Simulation summary

## clean Cu(111), surface Cu atom (bonded to 9 Cu, and to C of the adsorbate; 0.4 Å above the adsorbate-free surface's top heavy atom) beside intact adsorbed 1,3-dimethylimidazol-2-ylidene, coverage 1.14 per nm²
r2SCAN+rVV10 results
shortest bond length Cu-Cu: 2.56 Å
longest bond length Cu-Cu: 2.76 Å
bond length Cu-C (to the adsorbate): 1.98 Å